Computed values

When NiTaGe in Pnma, #62 is calculated with PBEsol, from the Fermi surface, the mean intraband plasma frequency is 2.84 eV.
We ran r2SCAN+U on Ba$_{2}$MnAs$_{2}$O$_{8}$ in P2$_{1}$/c, #14 and found that its crystal density is 4.78 g/cm3 and its decomposition energy ΔE$_{d}$ (compound minus competing phases) is 5 meV/atom.
We ran HSE on HfCdO$_{3}$ in Pnma, #62 and found that its calculated minimum direct band gap is 4.05 eV and its calculated electronic band gap E$_{g}$ with SOC included is 4.04 eV.
When V$_{2}$BiGdO$_{8}$ in I-4m2, #119 is calculated with r2SCAN+U, the formation energy is -2.6 eV atom⁻¹.
When interstitial Li in MgZn2Te3 in Cc is calculated with r2SCAN+rVV10, against HSE06's band edges, the donor transition level below the conduction band minimum is 0.40 eV, the acceptor transition level relative to the valence band maximum is 2.18 eV and the ionisation energy of the defect's deepest level with respect to the closer band edge is 0.40 eV.
We ran r²SCAN on the (111) face of Zr$_{2}$Hf$_{2}$O in P4/mmm, #123 and found that its surface energy σ is 1.9 J m⁻².
We ran r²SCAN on Sr7GaTi6Ir2O24 in P1 and found that its total magnetic moment per atom is 0.0 μB/atom.
When the (001) face of PdNb$_{2}$Ta in Cmmm, #65 is calculated with r²SCAN, the surface energy σ is 1.9 J m⁻².
When BaLa2O2 in I4/mmm (no spin) is calculated with r²SCAN, the formation energy is -2.4 eV atom⁻¹.
We ran r²SCAN on the (02-21) face of ZnNi$_{2}$Si$_{2}$ in P-3m1, #164 (without spin polarization) and found that its electron work function is 4.7 eV.
When HfCrB4 in Cmmm is calculated with r²SCAN, the site magnetic moment (max.) is 1.20 μ_B, the J$_{s}$ is 0.00 T, the magnitude of the spin polarisation P at the Fermi energy is 0.00 % and the energy of the lowest non-ferromagnetic order relative to the ferromagnetic state is -15 meV per magnetic atom.
When Ba(O2)2 in C2/c is calculated with r²SCAN (remark: with most of the surface rearranged), the Wulff shape elongation is 1.16, the particle flatness (Wulff model) is 1.07, the Wulff area ratio A$_{hkl}$/A$_{total}$ for the dominant form is 34 %, the weighted surface energy γ̄ (Wulff shape) is 0.263 J m⁻², the energy of formation of a 5 nm nanocrystal is -1.176 eV atom⁻¹ and the Wulff shape sphericity Ψ is 0.93.
When AlAgGeSe$_{4}$ in I-4, #82 is calculated with QSGW with the vertex, the vertex-corrected QSGW band gap is 2.87 eV and the minimum vertical gap E$_{g}$,dir at the vertex-corrected QSGW level is 2.94 eV. Experiment gives AlAgGeSe4 (phase not stated) a band gap of 2.02 eV.
When the (0001) face of Fe$_{3}$Mo$_{2}$Si in P6$_{3}$/mmc, #194 is calculated with r²SCAN, the surface energy σ is 2.9 J m⁻².
When the (0001) surface of Ti3SnC2 MAX phase in P63/mmc is calculated with PET-MAD, on structures that it relaxed and DFT didn't (remark: on the Ti side of (0001), next to Ti), the MLIP activation barrier E$_{a}$ for dissociation of adsorbed H$_{2}$O at MLIP-optimized geometries is 0.09 eV, the E$_{TS}$ for H$_{2}$O dissociation (relaxed and evaluated with an ML potential) is -0.855 eV and the H$_{2}$O dissociation final-state energy E$_{FS}$ (adjacent fragments, ML potential energies and geometries) is -4.50 eV.
We ran r2SCAN+rVV10 on Sc$_{7}$CoCl$_{12}$ in R-3, #148 and found that its average volume per atom is 23 Å^3/atom.
When TlY3O6 in R-3 is calculated with HSE, the calculated band gap E$_{g}$ is 3.8 eV.
When the (100) face of CdBeGe$_{2}$P$_{4}$ in I-4, #82 is calculated with r²SCAN, the valence band maximum below the vacuum level is 5.2 eV.
We ran HSE on monoclinic RbTaO3 in C2/m and found that its calculated minimum direct band gap is 5.28 eV, its crystal density is 6.24 g/cm3 and its decomposition energy ΔE$_{d}$ (compound minus competing phases) is -21 meV/atom.
When Hg$_{2}$Mg$_{6}$Ba in P4/mmm, #123 is calculated with r²SCAN, the modulus of elasticity in shear is 18 GPa and the Young's modulus of elasticity is 46 GPa.
We ran r2SCAN+U on WMn$_{7}$Li$_{16}$Te$_{8}$O$_{48}$ in P1, #1 and found that its crystal density is 5.32 g/cm3 and its decomposition energy ΔE$_{d}$ (compound minus competing phases) is 70 meV/atom.
When Zr$_{3}$S in P4$_{2}$/n, #86 is calculated with r²SCAN, the average volume per atom is 19 Å^3/atom.
When AlFe$_{4}$Ge in C2/m, #12 is calculated with r²SCAN, the average vacancy-set energy is 1.06 eV.
We ran r²SCAN on the (10-12) face of AlNi$_{8}$Lu$_{3}$ in P6$_{3}$/mmc, #194 (without spin polarization) and found that its electron work function is 3.7 eV.